Simulation summary

According to PBEsol+SOC, ordered BaSe$_{0.5}$S$_{2.5}$ [C2, #5] has a computed band gap of 0.8 eV.
According to SevenNet-l3i5+D3(BJ) (machine-learned potential), Cd$_6$ZnSe$_3$Te$_4$ [R3m, #160] has a volume of 31 Å³ per atom.
According to hybrid DFT (HSE06), RbBaSb [P4/nmm, #129] has a computed smallest direct gap of 1.586 eV.
According to rVV10, ordered TlI$_{0.5}$Cl$_{0.5}$ [Amm2, #38] (+1% (001) biaxial strain) has a volume of 36 Å³ per atom.
According to TPSSh, CuHg$_2$GaTe$_4$ [I$\bar{4}$, #82] has a computed band gap of 0.4 eV.
At the rVV10 level, SnSeS [P2/m, #10] shows a volume of 25 Å³ per atom.
According to rev-vdW-DF2, ZrTeHBr [R3m, #160] has a formation energy of -1.1 eV per atom.
At the DFT (PBEsol) level, Zr$_2$WGe$_2$Si$_4$ [C222, #21] (at the lattice parameters of Ta$_2$WGe$_2$Si$_4$) shows an electron-phonon coupling constant λ of 0.223 and an electrons' mean free path at 300 K of 16.57 nm.
According to DFT (r2SCAN), K$_2$CaPbBr$_6$ [R3, #146] has a formation energy of -1.9 eV per atom.
At the rev-vdW-DF2 level, ordered Hf$_{0.5}$Zr$_{0.5}$S$_2$ [C2/m, #12] (uniaxial strain ∥ [010]: -3%) shows a volume of 22 Å³ per atom.
At the PET-OMAD-S (machine-learned potential) level, Na2MgZnAs2 [P-4m2] shows a shear modulus (Hill average) of 21.61 GPa, a Young's modulus (Hill average) of 54.12 GPa, an elastic constant C11 of 79.68 GPa, an elastic constant C12 of 16.42 GPa, an elastic constant C13 of 18.59 GPa and an elastic constant C33 of 62.30 GPa.
At the DFT (r2SCAN) level, PtPd3 [Cmmm] shows an electron-phonon coupling constant λ of 0.424 and an electrons' mean free path at 300 K of 6.408 nm.
According to MACE-MPA-0 (machine-learned potential), CaGeO$_2$S [P4mm, #99] (remark: without LO-TO splitting) has a highest zone-center phonon of 485 cm⁻¹.
According to DFT (r2SCAN), La2Sc2InN5 [R3m] has a density of 6.407 g/cm³, a mean distance to the nearest neighbour of 2.378 Å, a lattice constant a of 3.437 Å, a lattice constant c of 41.99 Å and a mean distance from the La site to its 6 nearest neighbours of 2.548 Å.
According to r2SCAN+D4, Ba2ZnF6 [P-3m1] has a formation energy of -3.7 eV per atom.
At the DFT (PBEsol) level, Ir$_2$CuAl [P4mm, #99] shows a formation energy of -0.2 eV per atom.